DFT results

a-InGaZnO₄ at a low density of 5.53 g/cm³, Zn atom (bonded to 3 O and 1 H; to 5 O without the defect; 1.69 Å from the defect) at an O vacancy holding one H (charge -1; as H on metal; the missing O was bonded to 1 Ga and 3 Zn; nearest metals Zn at 2.0 Å, Ga at 2.2 Å, Zn at 2.5 Å, Zn at 2.5 Å and Zn at 2.7 Å)
functional: r2SCAN
remark: such values missed their lab check; a learned potential made the glass; it may ionize in a larger cell; metals trap two of the electrons, and in HSE06 such forms are almost never as stable as charge +1; the sign means little, as η is near 1
nuclear quadrupole coupling constant C_Q of ⁶⁷Zn: 18.5 MHz
asymmetry parameter η of the electric field gradient tensor: 0.95